First-principles data

the reaction acac* → CH3C(O)CC(CH3)O* + H* on Ir(111), acac: acetylacetonate by rev-vdW-DF2 (remark: this method missed its lab check) → intrinsic activation energy of the surface step, from the adsorbed reactant 0.50 eV
dissociation of adsorbed Ru(CH₃NC(CH₃)NCH₂) into Ru* and CH₃NC(CH₃)NCH₂* on Ru(10-11) by RPBE//rev-vdW-DF2 (remark: an earlier saddle may be higher) → intrinsic activation energy of the surface step, from the adsorbed reactant 0.81 eV
the reaction COH* → OH* + C* on Al-terminated RuAl(100) by RPBE//rev-vdW-DF2 → intrinsic activation energy of the surface step, from the adsorbed reactant 0.03 eV
CCN(ads) → CN(ads) + C(ads) on θ-CuAl₂(001) with Al termination by optB88-vdW//rev-vdW-DF2 (remark: the same calculation in rev-vdW-DF2 missed its lab check; the surface itself rearranges) → intrinsic activation energy of the surface step, from the adsorbed reactant 1.95 eV
reaction MoH(EtCp)2* → Mo(EtCp)2* + H* on Mo(110) by r2SCAN+rVV10//rev-vdW-DF2 (remark: the same calculation in rev-vdW-DF2 missed its lab check) → intrinsic activation energy of the surface step, from the adsorbed reactant 0.16 eV
MoO(OH)* → Mo(OH)* + O* on the Mo/N-terminated β-Mo₂N(001) surface by r2SCAN+rVV10//rev-vdW-DF2 (remark: the same calculation in rev-vdW-DF2 missed its lab check) → intrinsic activation energy of the surface step, from the adsorbed reactant 2.01 eV
SiH₂CH₃* → CH₃* + SiH₂* on the Si-terminated C49-TiSi₂(021) surface (a < c < b) by rev-vdW-DF2 (remark: this method missed its lab check) → intrinsic activation energy of the surface step, from the adsorbed reactant 1.37 eV
SiH₃SiH* → SiH₃* + SiH* over Ni-terminated δ-Ni₂Si (100) (b < a < c) by RPBE//rev-vdW-DF2 → intrinsic activation energy of the surface step, from the adsorbed reactant 0.23 eV